According to HSE06-D3(BJ)//r2SCAN+rVV10 with a ωB97M-V cluster correction, the etch step (*O)2SiF2 + CH2F2(g) → (*O)SiF3 + *OCH2F (CH2F2 breaking the Si-O back bond) on (0001) face of alpha-quartz SiO2 bearing 9.7 geminal silanols per square nanometer (1.44 nm² supercell) (remark: not checked against measurements) has a binding energy of the reactant to the surface (negative if bound) of -0.33 eV and a reaction energy ΔEr (product relative to isolated reactants) of 1.46 eV.

At the RPBE//r2SCAN+rVV10 level, the etch step H2O2(g) → H2O (near the surface, with no covalent bond to it) + O (on the site's own Si and its neighbour Si), with the surface's Si-Si (the named bond) parted (the first reaction of H2O2 near the Si-Si dimer bond of (*Ge)(*Si)(*SiH)SiH; Ge in place of one of the site's Si neighbours) on mono-H-terminated Si(100)-(2×1) (one H bonded to each dimer atom) (surface unit cell of 1.18 nm²) (remark: not checked against measurements) shows an initial-state adsorption energy E_ads (negative values indicate binding) of 0.09 eV and a ΔE from the separated reactants to the product of -4.53 eV.